DFT results

La2Ni15In2 in R-3m | DFT-r2SCAN | total magnetic moment per atom: 0.32 μB per atom
La6BiO12 in R-3, No. 148 | DFT-r2SCAN | total magnetic moment per atom: 0.05 μB per atom
K2LiVCl6 in Fm-3m, No. 225 | r2SCAN+U | total magnetic moment per atom: 0.00 μB per atom
Sr2Mn2SnO8 in C2/m, No. 12 | r2SCAN+U | total magnetic moment per atom: 0.00 μB per atom
Ag2PdAuCl8 in P-1, No. 2 | r2SCAN+rVV10 | total magnetic moment per atom: 0.08 μB per atom
NbNiIrAl in I-4m2, No. 119 | DFT-r2SCAN | total magnetic moment per atom: 0.26 μB per atom
VCr3 in Cmcm, No. 63 | DFT-r2SCAN | total magnetic moment per atom: 0.14 μB per atom
YMnB in P4/nmm, No. 129 | r2SCAN+rVV10 | total magnetic moment per atom: 0.69 μB per atom
YbAg3Cl6 in P-1, No. 2 | r2SCAN+rVV10 | total magnetic moment per atom: 0.00 μB per atom
NbV4Fe5 in P4/mmm, No. 123 | DFT-r2SCAN | total magnetic moment per atom: 0.48 μB per atom
Tl3Re2OBr10 in I4/mmm, No. 139 | r2SCAN+rVV10 | total magnetic moment per atom: 0.00 μB per atom
K3LiPa3Se8 in R-3m | r2SCAN+rVV10 | total magnetic moment per atom: 0.20 μB per atom